Computed values

| crystal | system | method | remark | avg. reaction energy, zero to current coverage [eV] |
|---|---|---|---|---|
| H-terminated Si(111) (one H per top Si atom) with 0.9 H per nm² replaced by Cl | reaction H(surface) + HCl(g) → Cl(surface) + H2(g), A = 1.15 nm² per surface cell | HSE06//r²SCAN+rVV10 | r2SCAN+rVV10 missed its lab check on metals | -0.67 |
| H adsorbed on clean Ni(111), coverage 19.2 nm⁻² | reaction H(g) → H(surface), A = 0.62 nm² per surface cell | rev-vdW-DF2//r²SCAN+rVV10 | r2SCAN+rVV10 missed its lab check; its electronic state is in doubt | -2.94 |